Computed values

initially bare monoclinic WO3(001), after replacing 5.5 O per nm² by S, reaction O(surface) + H2S(g) → S(surface) + H2O(g), 1.08 nm² cell; RPBE//r2SCAN+rVV10 (remark: not checked against measurements); cumulative average reaction energy up to this coverage, starting from zero 0.42 eV; average ΔE of reaction over the coverage range from 3.7 per nm² to the present coverage 0.85 eV
bare monoclinic ZrO₂(001) substrate, ordered monolayer of the thiol C10H5F17S (R-SH → RS* + H*, R = 1H,1H,2H,2H-perfluorodecyl, H* on a surface anion); rev-vdW-DF2 (remark: this kind of calculation missed its lab check; at one density or more, includes a rearrangement of the surface); surface coverage that minimizes the energy per molecule (out of 1.86, 2.48 and 3.73) 1.86 molecules/nm²
amorphous InGaO_x (In/Ga = 2/1), In atom (bonded to 6 O; 3.82 Å from the defect) at interstitial H (charge +1; as a hydroxyl; nearest metals In at 2.5 Å, In at 2.7 Å, Ga at 2.7 Å, In at 2.7 Å and In at 2.9 Å); DFT-r2SCAN (remark: such values missed their lab check, which had only other elements; a learned potential made the glass); ¹¹⁵In nuclear quadrupole coupling constant (C_Q) 142 MHz; ηQ 0.89
Ag/Ti(0001) (single adatom, B step, triangular microfacet); transition-state theory on r2SCAN+rVV10 with PBEsol's prefactor (remark: this method missed its lab check on barriers; the prefactor is assumed, and may be tenfold off); frequency per pathway of exchange descent at the step edge at 25 °C 410000 s⁻¹; frequency per pathway of exchange descent at the step edge at 100 °C 8.4e+06 s⁻¹; frequency per pathway of exchange descent at the step edge at 250 °C 2.7e+08 s⁻¹; frequency per pathway of exchange descent at the step edge at 400 °C 1.8e+09 s⁻¹
reaction Ru(chd)(CO)3* → Ru(CO)3* + chd* on Al-terminated RuAl(100) precovered with 1.2 chd per nm², 1.61 nm² cell, chd: 1,3-cyclohexadiene; harmonic transition-state theory on r2SCAN+rVV10//rev-vdW-DF2 (remark: the same calculation in rev-vdW-DF2 missed its lab check on clean surfaces' barriers; a lower path may have been missed; DFT didn't follow the whole path; may be too fast, as any rise to the separated fragments isn't counted); log10(k1/s⁻¹), forward step, T = 200 °C 6.3; log10(k1/s⁻¹), forward step, T = 300 °C 7.6; log10(k1/s⁻¹), forward step, T = 400 °C 8.5
splitting of Al(C₂H₅)₃* into Al(C₂H₅)₂* and C₂H₅* on the aluminum-terminated (110) face of Al₃Ti already carrying 17.9 adsorbed titanium atoms per square nanometer, 1.4 nm² cell; optB88-vdW//rev-vdW-DF2 (remark: the same calculation in rev-vdW-DF2 missed its lab check on clean surfaces' barriers; the program warned about an electronic state; no saddle, and the path may rise further); E_max of the proposed path vs. gas-phase reactant -3.54 eV
amorphous phase of Y₂Si₂O₇, one N2 molecule, at one cell's bottleneck, in a ring of 3 Y, 2 Si and 5 O atoms, centred 1.74 Å from the nearest atom of the undisturbed glass, closest contact N to O 2.27 Å; r2SCAN on r2SCAN+rVV10 geometries (remark: not checked against measurements; a learned potential made the glass; bonds of the glass change; a lower path may be missing); permeation barrier (highest point on the lowest-barrier path through the glass, relative to the free gas) 3.01 eV; diffusion activation energy ED (maximum along the most favourable pathway through the glass, measured from the most stable site) 2.40 eV
an O vacancy near the interface of Al2O3 on Ge(001), 2.5 Å into the amorphous Al2O3 from interface 1, the upper (001) face of Ge against Al2O3, total charge +1, reaction: H in the O vacancy → the vacancy + H on a nearby anion; DFT-HSE06 (remark: one path at one site in one model; an end point may not be fully relaxed; more than one step, with one saddle converged; the path dips below its start; not checked against measurements); forward reaction barrier 2.18 eV
first transition state in the aqueous cleavage of the Zn-O bond of Zn(OH)(H2O)2-OSn(OH)3 (a cluster model of an oxide of In, Ga, Zn or Sn, such as IGZO or ITO) by HCl, 3 further explicit waters, etchant at 1 mol/L, its parts already together, a path on which the metal first binds the new group; at this point: Zn-Cl forms; B3LYP-D4/C-PCM; magnitude of the imaginary frequency ν‡ 79 cm-1; attack angle relative to the bond to the leaving group 90 °
biaxially strained H-passivated Si(001)-2×1 (ε = −3.0%), neutral N atom on Si's site, 2.22 nm² cell; r2SCAN+rVV10 (remark: includes a rearrangement of the surface; its k-points omit Γ, so the gap may be too wide); lowest unoccupied level of the slab (with N in the third atomic layer (under a dimer row), relative to vacuum) -3.80 eV; highest occupied level of the slab (with N in the fourth atomic layer (between the dimer rows), relative to vacuum) -4.86 eV; lowest unoccupied level of the slab (with N in the fourth atomic layer (between the dimer rows), relative to vacuum) -3.96 eV; highest occupied level of the slab (with N in the fourth atomic layer (under a dimer row), relative to vacuum) -3.99 eV
Ga_i in amorphous La₂Si₂O₇, charge +3, mean over cells; DFT-r2SCAN (remark: a learned potential made the glass); Bader charge of Ga at the start of migration 1.97 e; total spin magnetic moment at the initial NEB endpoint 0.0 Bohr magnetons; distance from Ga to its nearest atom at the start of migration 1.80 Å; host strain energy at the start of the migration path 5.92 eV
atomic O adsorbed on Ru(10-15) precovered with 2.2 tmm per nm², 1.35 nm² cell, tmm: trimethylenemethane; rev-vdW-DF2 (remark: the layer rearranges into a lower form than its reference; the search may have missed a lower arrangement of the layer); Bader charge on the adsorbate (net) -0.84 e; adsorption-induced work function change 0.14 eV; largest harmonic frequency of the adsorbed species 552 cm-1
amorphous Ga-Zn oxide (Ga:Zn = 1:2), O atom (neighbours Zn at 1.91 Å (which has 4 O), Zn at 1.96 Å (3 O), Zn at 2.00 Å (4 O), Zn at 2.14 Å (4 O); 2.91 Å from the defect) at an O vacancy (charge +2; the missing O was bonded to 3 Zn; nearest metals Zn at 1.8 Å, Zn at 1.9 Å, Ga at 3.0 Å, Ga at 3.1 Å and Ga at 3.2 Å); DFT-r2SCAN (remark: not checked against measurements; a learned potential made the glass; includes a lasting rearrangement of the glass; without the cell's charged background, about 0.2 eV higher per unit of positive charge; with the core hole its sign may differ); initial-state ΔBE(O 1s) vs. the O mean in the defect-free film 0.23 eV; change in the atom's initial-state O 1s binding energy on introducing the defect 1.00 eV
wurtzite InN, Ti at the In position (Ti_In), charge +1; HSE06 (partly with r2SCAN force constants) + T-matrix (remark: not checked against measurements; the defect's scattering is probably a little low; a charged defect's resonance can depend on the cell's size; from a small supercell, whose images affect the defect strongly); lowest resonance frequency of phonon scattering from scattering phase shifts, sharp and broad resonances alike 4.9 THz
zinc-blende GaAs (F-43m), Ir on Ga's site, charge +1, spin 1/2, about C3v symmetry, nucleus: Ir with 4 As at 2.38 to 2.40 Å, part of the defect and with the most spin; PBEsol on HSE06 geometries (remark: sensitive to the k-mesh); Voronoi atomic spin population ρ 0.347 electrons
MgO (Fm-3m), Li on Mg's site, charge +1, spin 1, about Cs symmetry, nucleus: Mg with 6 O at 2.01 to 2.23 Å, 2.23 Å from the atom with the most spin, mean of 2 alike; DFT-HSE06 (remark: HSE06, which gave the structure, may spread the hole too far; the isotropic part lacks core polarization); A_iso(²⁵Mg) 3.03 MHz; anisotropic ²⁵Mg hyperfine coupling constant b (A∥ = a + 2b) -0.30 MHz
clean Pt(111) surface, O atom (in OH; bonded to H, and to 2 Pt of the surface; donating an H bond to O) of reacted H2O2 (split into 2 × OH (on Pt)), coverage 0.94 per nm²; r2SCAN ΔSCF on r2SCAN+rVV10 geometries (remark: other products may be lower); O 1s BE (vs. EF, one-point calibration to experiment) 529.82 eV
amorphous indium gallium zinc oxide with an atomic ratio of In:Ga:Zn = 1:4:1, Ga atom (bonded to 4 O at 1.82 to 1.87 Å), defect-free, quenched sample 5; DFT-r2SCAN (remark: such values missed their lab check; a learned potential made the glass); ⁷¹Ga quadrupole coupling C_Q (eQV_zz/h) 20.7 MHz; ηQ 0.47
gaseous ZnCl(NEt2), name: chloro(diethylamido)zinc; G0W0@ωB97X-D3(BJ)//ωB97X-D3(BJ) (remark: not checked against measurements); EB of occupied level 2 (numbered from the HOMO, degenerate levels grouped) 11.4 eV; EB of occupied level 3 (numbered from the HOMO, degenerate levels grouped) 11.5 eV; EB of occupied level 4 (numbered from the HOMO, degenerate levels grouped) 12.4 eV; EB of occupied level 5 (numbered from the HOMO, degenerate levels grouped) 12.6 eV; EB of occupied level 6 (numbered from the HOMO, degenerate levels grouped) 12.8 eV; EB of occupied level 7 (numbered from the HOMO, degenerate levels grouped) 13.4 eV
ligand-exchange pathway from In(C₂H₅)₂F + Zn(C₂H₅)₂ to In(C₂H₅)₃ + Zn(C₂H₅)F in the gas phase; r2SCAN-D4//ωB97X-D3(BJ) (remark: not checked against measurements); enthalpy change from reactants to products at 298 K 13.4 kJ mol⁻¹
clean Ir(111) surface, band of the Ir-O stretch of O bonded to Ir and Mo (2 modes per cell) at the reacting site before the step MoO2Cl* → MoO2* + Cl* (earlier: MoO2Cl2 dissociates at its bond to Cl), 1.0 nm² cell; r2SCAN+rVV10 (remark: not checked against measurements); integrated IR absorption intensity per cell, polarised along the surface normal 0.6 km/mol
amorphous indium gallium zinc oxide with an atomic ratio of In:Ga:Zn = 3:2:1, O atom (bonded to 3 In and 1 Ga; 2.66 Å from the defect) at an O vacancy with one H 2.3 Å away (charge -1; as H on metal; the missing O was bonded to 2 In and 2 Ga; the metals nearest to the vacant site are In at 1.8 Å, Ga at 2.2 Å, In at 2.4 Å, Ga at 2.4 Å and In at 2.8 Å); LAK on r2SCAN geometries (remark: such values missed their lab check; a learned potential made the glass; metals trap two of the electrons, and in HSE06 such forms are almost never as stable as charge +1); ¹⁷O NMR quadrupolar coupling parameter C_Q -1.47 MHz
amorphous indium gallium zinc oxide with an atomic ratio of In:Ga:Zn = 2:1:2, Zn atom (bonded to 4 O; 3.71 Å from the defect) at an O vacancy (charge +2; the missing O was bonded to 2 In, 1 Ga and 1 Zn; nearest metals Ga at 2.1 Å, Zn at 2.4 Å, In at 2.4 Å, In at 2.7 Å and Ga at 3.0 Å); DFT-r2SCAN (remark: such values missed their lab check; a learned potential made the glass; includes a lasting rearrangement of the glass); C_Q(⁶⁷Zn) 30.8 MHz; ηQ 0.59
buckled-dimer Si₀.₅Ge₀.₅(100)p(2×2) surface without adsorbates, Cl atom (bonded to Si of the surface) of reacted Si2Cl6 (split into Cl5Si2 (on Ge) and Cl (on Si)), coverage 0.82 per nm²; HSE06 ΔSCF on r2SCAN+rVV10 geometries (remark: its lab check passed, but had no case like this; one random arrangement of the alloy; other products may be lower); Cl 2p3/2 binding energy (referenced to the vacuum level of the adsorbate-free surface, calibrated to one measured line) 203.85 eV